r2SCAN run on rhombohedral TiMo₄Mn₃ (213̄1) [R3̄m] finished: surface energy = 2.53 J/m2
r2SCAN run on orthorhombic TcNi₂B₂ (112) [Pmmn], without spin polarization finished: surface energy = 2.25 J/m2
r2SCAN+rVV10 run on Cs9MgAs8Cl7 [P-42m], (103) surface (remark: perhaps lowered by a distortion) finished: surface energy = 0.18 J/m2
r2SCAN run on tetragonal Hf₂Ni₉Ge (100) [P4/mmm], without spin polarization finished: surface energy = 2.45 J/m2
r2SCAN run on orthorhombic CaNb₃O₆ (101) [Immm] finished: surface energy = 0.67 J/m2
r2SCAN+rVV10 run on monoclinic RbCO₂N₄ (021) [C2/c] finished: surface energy = 0.31 J/m2
r2SCAN+rVV10 run on monoclinic Zn₂SnSb₂ (510) [C2/m] finished: surface energy = 0.60 J/m2
r2SCAN run on hexagonal Ti₃Mn₃Ge₂Si (112̄1) [P6̄2m] finished: surface energy = 1.83 J/m2
r2SCAN run on monoclinic ZrMo₂O₈ (110) [C2/c] finished: surface energy = 0.56 J/m2
r2SCAN run on Ti3BeO [Cmcm], (001) surface finished: surface energy = 2.34 J/m2
r2SCAN run on monoclinic Al₂O₃ (001) [Cc] finished: surface energy = 1.46 J/m2; vs experiment: Al2O3 (phase not stated): mean surface energy = 0.905 J/m² (polycrystal)
r2SCAN run on orthorhombic Li₄SbN₃ (001) [Ibca] finished: surface energy = 1.14 J/m2
r2SCAN run on hexagonal CoIr (0001) [P6̄m2] finished: surface energy = 2.22 J/m2
r2SCAN run on rhombohedral Cs₆Ba₂CaI₁₂ (31̄2̄1) [R3̄] finished: surface energy = 0.14 J/m2
r2SCAN run on monoclinic Ca₂SiO₄ (001) [Pc] finished: surface energy = 0.62 J/m2
PBEsol run on cubic FeBe₃H₄ (310) [P4̄3m], without spin polarization (remark: perhaps lowered by a distortion) finished: surface energy = 1.11 J/m2
r2SCAN run on Fe2RuGe7 [I4/mmm], (110) surface finished: surface energy = 1.11 J/m2
r2SCAN run on tetragonal Tl₂RaGeTe₄ (110) [P4̄2₁c] (remark: may be polar) finished: surface energy = 0.33 J/m2
r2SCAN+rVV10 run on MgAl2Se4 [P-42m], (100) surface (remark: may be polar) finished: surface energy = 1.29 J/m2
r2SCAN run on monoclinic Ba₈Mn₈O₂₁ (111) [C2] finished: surface energy = 1.01 J/m2
r2SCAN+rVV10 run on Mn3AgAsTe2 [P4/nmm], (102) surface (remark: may be polar) finished: surface energy = 0.74 J/m2
r2SCAN run on cubic RbF (110) [Pm3̄m] finished: surface energy = 0.32 J/m2
r2SCAN run on WRe2C2 [P63/mmc], (20-25) surface finished: surface energy = 3.86 J/m2
r2SCAN run on tetragonal KNaVMoO₆ (102) [P4/nmm] finished: surface energy = 0.70 J/m2